Calculated properties

Formula; Symmetry; System; Functional; Remark; Result
Ba7Al4Ge9; Fmm2; -; mBEEF; -; near-Fermi-level density of states (DOS, window half-width ≈ 0.4 eV) 0.295 states/eV per atom
CaAg₂Zn₂; I4/mmm; neutral Zn monovacancy, supercell size: 25 atoms; r2SCAN+D3(BJ)-ATM; -; near-Fermi-level density of states (DOS, window half-width ≈ 0.4 eV) 0.426 states/eV per atom
BeCu; Pm-3m; Si substituting for Be, 1 in 16; DFT-HSE06; -; near-Fermi-level density of states (DOS, window half-width ≈ 0.4 eV) 0.203 states/eV per atom
NiV₂Se₆; C2/m; substitutional Hf impurity at the vanadium site, 1-in-6 replacement; r2SCAN+rVV10+SOC; -; near-Fermi-level density of states (DOS, window half-width ≈ 0.4 eV) 0.319 states/eV per atom
Zr₂NbPt₉; P4/mmm; neutral Nb on the Pt site (site 4 of 4), supercell size: 24 atoms; DFT-r2SCAN; doubtful: the average over energy may be far from the value at the Fermi level itself, and can even change the other way; near-Fermi-level density of states (DOS, window half-width ≈ 0.4 eV) 0.388 states/eV per atom
Li₄Pt₃Si; R32; substitutional As impurity at the Si site, 1-in-4 replacement; MS0; -; near-Fermi-level density of states (DOS, window half-width ≈ 0.4 eV) 0.249 states/eV per atom
W₃Mo₈; C2/m; substitutional Re impurity at the Mo site (site 4 of 4), 1-in-24 replacement; DFT (LDA); -; near-Fermi-level density of states (DOS, window half-width ≈ 0.4 eV) 0.641 states/eV per atom
Ti₄InGeC₂; P-6m2; -; DFT-HSE06; -; near-Fermi-level density of states (DOS, window half-width ≈ 0.4 eV) 0.300 states/eV per atom
In4Sn5; I4/mmm; Ga substituting for Sn (next to 8 In and 4 Sn), 1 in 15; r2SCAN+rVV10; doubtful; near-Fermi-level density of states (DOS, window half-width ≈ 0.4 eV) 0.439 states/eV per atom
BaRu₂BP; I4mm; neutral Ru on the P site, supercell size: 25 atoms; N12; -; near-Fermi-level density of states (DOS, window half-width ≈ 0.4 eV) 0.618 states/eV per atom
ordered CaAu₂In₀.₅Al₁.₅; P-4m2; neutral interstitial Ca, supercell size: 30 atoms; DFT-PBEsol; -; near-Fermi-level density of states (DOS, window half-width ≈ 0.4 eV) 0.419 states/eV per atom
Ca₂NbNi₃As₄; C222; -; DFT-HSE06; -; near-Fermi-level density of states (DOS, window half-width ≈ 0.4 eV) 0.351 states/eV per atom
Ni₃Sb; Pm-3n; neutral O interstitial, supercell size: 32 atoms; DFT-PBEsol; doubtful: the average over energy may be far from the value at the Fermi level itself, and can even change the other way; near-Fermi-level density of states (DOS, window half-width ≈ 0.4 eV) 0.953 states/eV per atom
Zr₂Zn₃Ga₃; Pmmm; neutral Zn monovacancy (site 1 of 3), supercell size: 32 atoms; DFT-HSE06; -; near-Fermi-level density of states (DOS, window half-width ≈ 0.4 eV) 0.262 states/eV per atom
Sc5HfN6; C2/m; Mo substituting for Sc (site 1 of 3), 1 in 15; DFT-PBEsol; -; near-Fermi-level density of states (DOS, window half-width ≈ 0.4 eV) 0.171 states/eV per atom
Ti₃Co₂Ga₃; P31m; -; DFT-HSE06; -; near-Fermi-level density of states (DOS, window half-width ≈ 0.4 eV) 0.291 states/eV per atom
TaCo₄Cu; F-43m; substitutional Li impurity at the Cu site, 1-in-4 replacement; DFT (LDA); -; "near-Fermi-level density of states (DOS, window half-width ≈ 0.4 eV) 1.506 states/eV per atom; spin polarization P close to the Fermi level -14.51 %; net spin magnetisation per cell 3.262 Bohr magnetons; largest local magnetic moment (spin contribution) 0.293 Bohr magnetons"
HfZr₆C₂N₅; Imm2; substitutional O impurity at the C site (next to 2 Hf and 4 Zr), 1-in-4 replacement; DFT-HSE06; -; near-Fermi-level density of states (DOS, window half-width ≈ 0.4 eV) 0.241 states/eV per atom
TaTiMn4Al2; P4/mmm; -; DFT-PBEsol; -; "near-Fermi-level density of states (DOS, window half-width ≈ 0.4 eV) 0.740 states/eV per atom; spin polarization P close to the Fermi level -76.60 %; largest local magnetic moment (spin contribution) 1.436 Bohr magnetons; MAE per atom (> 0 for easy axis) -0.072 meV/atom; magnetocrystalline anisotropy constant K (K > 0 for an easy axis) -0.903 MJ/m³; orbital moment of the most magnetic element 0.018 Bohr magnetons"
A15 Nb3Sn; Pm-3n; In substituting for Sn, 1 in 8; DFT-PBEsol; -; near-Fermi-level density of states (DOS, window half-width ≈ 0.4 eV) 1.173 states/eV per atom
Zr₄GaCo; I422; -; r2SCAN+rVV10; -; near-Fermi-level density of states (DOS, window half-width ≈ 0.4 eV) 1.129 states/eV per atom
TiMo3S2Se6; P3m1; Bi substituting for Mo (site 2 of 3), 1 in 12; DFT-HSE06; -; near-Fermi-level density of states (DOS, window half-width ≈ 0.4 eV) 0.185 states/eV per atom
Hf₃IrAl₃Si₂; P31m; substitutional Ge impurity at the Si site, 1-in-6 replacement; DFT-r2SCAN; -; near-Fermi-level density of states (DOS, window half-width ≈ 0.4 eV) 0.536 states/eV per atom
Ca₂Au₄AgAl₃; C222; substitutional In impurity at the Al site (5-fold site), 1-in-9 replacement; DFT-r2SCAN; -; near-Fermi-level density of states (DOS, window half-width ≈ 0.4 eV) 0.391 states/eV per atom